Computed values

compound	symmetry	system	functional	result
Sc3InAl2N6 (scandium indium aluminum nitride)	#8	neutral In antisite on the Al site (InAl) (5-fold site), 36-atom cell	SG4	calculated widest DOS gap near the Fermi level E_F 1.355 eV; calculated energy gap between occupied and unoccupied states 1.355 eV
intermetallic HfIn2(010) surface	#65	13.5 Å film	r²SCAN	surface energy 1.2 J m-2
ordered Al2Te0.5S1.5Se	#8	-	r²SCAN	density 3.034 g cm⁻³; mean nearest-neighbor separation 2.330 Å; unit cell dimension a 12.49 Å; b lattice parameter 7.027 Å; c 7.035 Å; β angle of the conventional unit cell 119.8 deg
intermetallic Fe4CoNi11	#12	neutral Ni-site vacancy (VNi) (site 2 of 5), 48-atom cell	r²SCAN	electronic density of states near the Fermi level (within about 0.4 eV) 0.541 states/eV per atom; spin polarisation of the electronic states near the Fermi level -51.42 %; cell spin magnetic moment 64.89 Bohr magnetons; maximum spin magnetic moment on a single atom 3.220 Bohr magnetons
MgTiIrGa	F-43m	-	r2SCAN+D3(BJ)+SOC	harmonic mean of the directional hole effective masses 0.803 m0
Ti5WRu4	P4/mmm	neutral Ti-on-W antisite, 40-atom cell	r²SCAN	avg. 1NN radial relaxation around the defect (+ outward, − inward) 0.013 Å; maximum host-atom displacement 0.028 Å
ZrRuIn	-	(010) film, about 12 Å thick ({001} on the underlying tetragonal axes), with Zn for the outermost In	HSE06	calculated E_g 0.0 eV
RuCuZn2	Fm-3m	-	PBEsol	calculated E_g 0.0 eV
AlGa2N3	Cmc21	(100) surface, 4.7 Å film	PBEsol	EA 4.1 eV
TiNiSi-type LaPdSn	-	-	SOGGA	electronic density of states near the Fermi level (within about 0.4 eV) 0.711 states/eV per atom
ordered Sn0.4375Si0.0625Ge0.5	#1	neutral Si antisite on the Sn site (SiSn) (site 1 of 7), 32-atom cell	CAM-B3LYP	calculated widest DOS gap near the Fermi level E_F 1.466 eV; calculated energy gap between occupied and unoccupied states 1.466 eV
W3SiGe5	#5	-	PBEsol	volume per atom 15 Å^3/atom